## magnesium manganese oxide (MgMn5O8) (C2)
r2SCAN meta-GGA results
net magnetic moment μ: 0.4 Bohr magnetons per atom

## iron zinc mercury antimonide (Fe2ZnHgSb4) (P-3m1)
DFT (PBEsol) results
net magnetic moment μ: 0.3 Bohr magnetons per atom

## titanium niobium chromium nitride (Ti3Nb2Cr3N8) (Pm), (010)-plane biaxial strain: +1.2%
DFT (PBEsol) results
net magnetic moment μ: 0.4 Bohr magnetons per atom

## intermetallic TiTaCo6 (P4/mmm)
DFT (PBEsol) results
net magnetic moment μ: 0.5 Bohr magnetons per atom

## intermetallic FePtNi2 (Pmmm), (001)-plane biaxial strain: +2.4%
DFT-LDA results
net magnetic moment μ: 1.0 Bohr magnetons per atom

## strontium yttrium iron oxide (SrYFe4O7) (C2)
PBE+U results
net magnetic moment μ: 0.0 Bohr magnetons per atom

## intermetallic IrCoAl2 (P4/mmm), same cell size and shape as IrRhAl2
DFT (PBE) results
net magnetic moment μ: 0.1 Bohr magnetons per atom

## GeCo (Pm-3m), AFM, alternating (111) planes
DFT (PBEsol) results
net magnetic moment μ: 0.0 Bohr magnetons per atom

## strontium calcium ruthenium oxide (SrCaRu2O6) (I-42m)
DFT-LDA results
net magnetic moment μ: 0.2 Bohr magnetons per atom

## intermetallic CoAg2Cu (Pmm2), under 6 GPa
WC results
net magnetic moment μ: 0.4 Bohr magnetons per atom

## VNb2CN2 (P-3m1)
DFT-LDA results
net magnetic moment μ: 0.0 Bohr magnetons per atom

## RuMn3N (C2)
DFT (PBEsol) results
remark: not the ground state; doubtful
net magnetic moment μ: 0.7 Bohr magnetons per atom